Computed values

## Ag$_{3}$Au in Pnma, mercury replacing gold, 1 out of 8
DFT (r2SCAN) results
density of states within about 0.4 eV of the Fermi energy: 0.248 states/eV per atom

## Sc2HfCu, (110) film, about 9 Å thick (on the ordered crystal's own axes), with Au for the outermost Cu
HISS results
calculated energy band gap: 0.00 eV

## Ce$_{3}$Ge$_{4}$In$_{2}$La in Amm2
PBEsol+SOC results
magnetic moment: 0.19 μB/atom

## Ge$_{8}$Si$_{3}$Sn in C2
DFT (r2SCAN) results
lattice parameter along the a axis: 5.679 Å
cell length b: 17.03 Å
lattice parameter c: 5.679 Å

## Al$_{5}$Rh$_{4}$Ti in P4/mmm, (110)-oriented surface, 4.2 Å thin film
DFT (PBEsol) results
density of states within about 0.2 eV of the Fermi energy: 0.740 states/eV per atom

## Y3AuZn2Al3 in P-62m
DFT (LDA) results
density of states within about 0.4 eV of the Fermi energy: 0.516 states/eV per atom

## F$_{2}$HNa in Pnnm, (001)-oriented surface, 6.9 Å thin film
DFT (LDA) results
remark: doubtful: it includes the strain energy of another functional's geometry
specific surface energy: 0.53 J/m^2

## Ba$_{3}$LaO$_{4}$ in I4/mmm
DFT (r2SCAN) results
lattice parameter along the a axis: 5.418 Å
lattice parameter c: 10.92 Å
density: 6.370 g/cm3
average nearest-neighbor distance: 2.603 Å
minimum atomic pair distance r$_{min}$: 2.413 Å

## Ru$_{5}$W, (10-10) film, film thickness ca. 8 Å, Miller–Bravais indices {11-20} in the underlying hexagonal lattice
hybrid DFT (HSE06) results
density of states within about 0.2 eV of the Fermi energy: 0.883 states/eV per atom

## Ni6ZnGe in P4/mmm
BEEF-vdW results
remark: doubtful: it includes the strain energy of another functional's geometry
ΔE$_{mix}$ vs. Pm-3m Ni$_{3}$Ge and Pm-3m Ni$_{3}$Zn: 2.848 meV atom⁻¹

## FeNb$_{4}$P in P4/mcc, molybdenum replacing niobium, 1 out of 16
DFT (r2SCAN) results
substitution energy E$_{sub}$: 0.38 eV

## CrIr$_{2}$Rh in Ama2, ruthenium replacing rhodium, 1 out of 8
SevenNet-l3i5 (machine-learned potential) results
substitution energy E$_{sub}$: 0.12 eV

## Al$_{2}$CuNi$_{3}$ in Cmmm, (100)-oriented surface, 6.9 Å thin film
EAM (force field) results
specific surface energy: 1.43 J/m^2

## Cr$_{8}$Mo in I4/mmm
PET-OMat-S (machine-learned potential) results
wavenumber of the lowest-lying optical phonon at the Brillouin zone centre (negative if imaginary): 157.9 cm^-1

## B$_{2}$Ir$_{3}$U in P6/mmm, iron replacing iridium, 1 out of 18
DFT (LDA) results
remark: doubtful: it includes the strain energy of another functional's geometry
substitution energy E$_{sub}$: -0.15 eV

## Ba$_{3}$Bi$_{2}$Na$_{3}$P in P31m, neutral sodium monovacancy, 27-atom supercell, elemental reference states
PET-OMat-S (machine-learned potential) results
E$_{f}$: 0.81 eV